Simulation summary

According to r2SCAN meta-GGA, TiMnCu4Al2 [P4/mmm] has a size of the Mn NMR quadrupolar coupling C_Q of 2.93 MHz, a highest Mn NQR frequency of 0.878 MHz, an electric field gradient V_zz at Cu of 0.07 ×10²¹ V/m², an asymmetry parameter of the electric field gradient at Cu of 0.72, a size of the Cu NMR quadrupolar coupling C_Q of 0.361 MHz and a highest Cu NQR frequency of 0.196 MHz.
According to r2SCAN meta-GGA, AuSbS [P2_13, no. 198] has a size of the S NMR quadrupolar coupling C_Q of 9.42 MHz and a highest S NQR frequency of 4.71 MHz.
At the r²SCAN+U level, the lithium gallium vanadium oxide LiGa4VO8 [C2/m, no. 12] shows a size of the V NMR quadrupolar coupling C_Q of 7.96 MHz and a highest V NQR frequency of 1.62 MHz.
At the r2SCAN meta-GGA level, Cu2Sb3 [R-3c] shows a size of the Sb NMR quadrupolar coupling C_Q of 172 MHz and a highest Sb NQR frequency of 46.3 MHz.
According to r2SCAN meta-GGA, the calcium silver indium sulfide CaAg2InS4 [I-42m, no. 121] has a size of the S NMR quadrupolar coupling C_Q of 17.4 MHz and a highest S NQR frequency of 8.82 MHz.
At the r2SCAN meta-GGA level, VCo2Rh intermetallic [P4/mmm, no. 123] shows a size of the Co NMR quadrupolar coupling C_Q of 40.6 MHz, a highest Co NQR frequency of 8.70 MHz, an electric field gradient V_zz at Rh of -7.14 ×10²¹ V/m² and an asymmetry parameter of the electric field gradient at Rh of 0.00.
According to r²SCAN+rVV10, Cu(NH3)Cl [I213] has a size of the N NMR quadrupolar coupling C_Q of 2.19 MHz, a highest N NQR frequency of 1.64 MHz, an electric field gradient V_zz at H of 3.28 ×10²¹ V/m², an asymmetry parameter of the electric field gradient at H of 0.07, a size of the H NMR quadrupolar coupling C_Q of 0.227 MHz and a highest H NQR frequency of 0.174 MHz.
At the r2SCAN meta-GGA level, Mg2Ag4Zn intermetallic [Cmmm, no. 65] shows a size of the Zn NMR quadrupolar coupling C_Q of 1.80 MHz and a highest Zn NQR frequency of 0.520 MHz.
At the r²SCAN+rVV10 level, BaSrRhIn intermetallic [R3m, no. 160] shows a size of the In NMR quadrupolar coupling C_Q of 334 MHz and a highest In NQR frequency of 55.7 MHz.
At the r2SCAN meta-GGA level, the nickel gallium silicide NiGaSi [P4/nmm, no. 129] shows a size of the Ga NMR quadrupolar coupling C_Q of 0.624 MHz, a highest Ga NQR frequency of 0.312 MHz, an electric field gradient V_zz at Si of -0.22 ×10²¹ V/m² and an asymmetry parameter of the electric field gradient at Si of 0.00.
According to r2SCAN meta-GGA, TaGa intermetallic [Cmcm, no. 63] has a size of the Ga NMR quadrupolar coupling C_Q of 1.62 MHz and a highest Ga NQR frequency of 0.904 MHz.
According to r²SCAN+rVV10, the cesium lanthanum cadmium telluride CsLaCdTe3 [Cmcm, no. 63] has a size of the La NMR quadrupolar coupling C_Q of 21.7 MHz, a highest La NQR frequency of 4.63 MHz, an electric field gradient V_zz at Cd of -5.91 ×10²¹ V/m² and an asymmetry parameter of the electric field gradient at Cd of 0.20.